Simulation summary

According to LDA, a two-dimensional crystal of PbO (+1% biaxial strain in its plane) has an electron affinity χ of 2.36 eV.
At the r²SCAN level, a two-dimensional crystal of ordered BiBr1.5I1.5 (+4.8% uniaxial strain in its plane, at right angles to a shortest lattice vector, other dimensions held) (remark: doubtful) shows an electron affinity χ of 4.18 eV.